Simulation summary

Crystal, Symmetry, Method, Result
NiCu3, C2/m, DFT-LDA, average DOS within approximately ±0.4 eV of the Fermi level 0.579 states/eV per atom; maximum site-projected spin moment 0.000 μ_B
Pt4TiGa3Ge4, P-43m, HSE, average DOS within approximately ±0.4 eV of the Fermi level 0.292 states/eV per atom
In6N2AsPSb2, Cm, GGA-PBEsol, average DOS within approximately ±0.4 eV of the Fermi level 0.191 states/eV per atom; highest zone-center phonon frequency of the computed cell 482.6 cm-1; mixing energy relative to In3NAsSb and In3NPSb in the P3m1 structure 0.194 meV per atom
orthorhombic NbVAl, "Imma, no. 74", DFT-LDA, average DOS within approximately ±0.4 eV of the Fermi level 0.914 states/eV per atom
tetragonal Ta4Nb4Ni3Pd, "I4mm, no. 107", r²SCAN, average DOS within approximately ±0.4 eV of the Fermi level 0.803 states/eV per atom; mixing energy relative to TaNbPd and TaNbNi in the P4/nmm structure 12.63 meV per atom
orthorhombic CaPd2Pb, "Immm, no. 71", HISS, average DOS within approximately ±0.4 eV of the Fermi level 0.372 states/eV per atom
IrRh5Si4, C2/m, r2SCAN+SOC, average DOS within approximately ±0.4 eV of the Fermi level 0.238 states/eV per atom
orthorhombic YNiB2, "Amm2, no. 38", GGA-PBEsol, average DOS within approximately ±0.4 eV of the Fermi level 0.563 states/eV per atom; VRH shear modulus G 62.11 GPa; Young's modulus (Voigt–Reuss–Hill average) 162.0 GPa; highest zone-center phonon frequency of the computed cell 1018 cm-1; Poisson's ratio from the Hill-averaged bulk and shear moduli 0.304; longitudinal sound speed in the polycrystalline material 6.461 km/s